DFT results

CoSn2 (Fm-3m) (+1% biaxial strain in the (001) plane, other dimensions held) was studied in r²SCAN+rVV10+SOC, where its density of states within about 0.2 eV of the Fermi level equals 0.555 states/eV per atom, its mean Fermi velocity equals 5.754 10⁵ m/s, its energy relative to the unstrained cell equals 2.869 meV/atom and its mean in-plane stress, positive in tension equals 2.420 GPa.
Y₂CuAgSn (Amm2, #38) (at 4 GPa) was studied in DFT-PBEsol, where its density of states within about 0.2 eV of the Fermi level equals 0.701 states/eV per atom.